Computed values

compound, symmetry, case, method, remark, calculated Eg^dir [eV]
(110) orthorhombic TlPS₃ surface, "Immm, no. 71", slab thickness = 20.5 Å, HISS, "doubtful: the k-points may have missed a band edge, or a crossing of bands", 3.390
(112̄0) trigonal MgCd₃Se₃Te surface, "P3m1, no. 156", slab thickness = 6.5 Å, HISS, -, 2.922
(001) tetragonal Ti₂GeO₆ surface, "P4₂/mnm, no. 136", slab thickness = 4.4 Å, HISS, -, 3.699
Al3B2As5, Imm2, "(100) surface, 5.6 Å film", hybrid DFT (HSE06), -, 0.677